Computed values

Cs2SnF6 in No. 164 was studied in r²SCAN, where its zz component of the F electric-field-gradient tensor in its principal axis system equals 10.9 ×10²¹ V/m² and its asymmetry parameter of the electric field gradient at F equals 0.07.
Within r²SCAN, SrCa2H6 in Immm is found to have an electron band mass of 0.55 m_0.
Within r²SCAN, K4NaH5 in No. 166 is found to have an in-plane (ab) hole effective mass of 8.2 m_0 and a hole effective mass along [001] of 11 m_0.
Within r²SCAN, Sc5Mg4Cu in No. 123 is found to have a net magnetization of 0.12 Bohr magnetons per atom.
YMgZn10 in Pmmm was studied in r²SCAN, where its dNN(Zn–Zn) equals 2.50 Å, its nearest-neighbour Mg–Zn distance equals 2.85 Å and its nearest-neighbour Y–Zn distance equals 3.07 Å.
Within r²SCAN+rVV10, C11H9N5O in P21 is found to have a volume per atom of 9.4 A^3/atom.
Within r²SCAN, NdCuAl in P-62m is found to have a small-sphere absorption in water over the 400–700 nm range of 15 μm²/μm³ and a small-sphere absorption in water over the 700–1350 nm range of 5.1 μm²/μm³.
Within r²SCAN+rVV10, LiBaScBr6 in No. 163 is found to have an in-plane (ab) hole effective mass of 7.6 m_0 and a hole effective mass along [001] of 3.1 m_0.